Simulation summary

When a surface Zn atom (bonded to 3 O, and to O of the adsorbate; 1.2 Å below the adsorbate-free surface's top heavy atom; one of 2 alike) beside intact adsorbed H2O2 on hydroxylated wurtzite ZnO(0001) (5.6 bridging OH/nm²) (θ = 0.92 nm⁻²) is calculated with r2SCAN ΔSCF on r2SCAN+rVV10 geometries (remark: the slab has an unscreened polarization field; the slab's own field lowers the top's lines by roughly 0.2 eV against the substrate's; at best metastable, as a reacted form is lower; a bond of the surface opens), the core-level Zn 2p3/2 binding-energy shift (relative to the substrate's own line) is 0.13 eV and the initial-state part of the Zn 2p3/2 shift (relative to the substrate's own line) is -0.18 eV.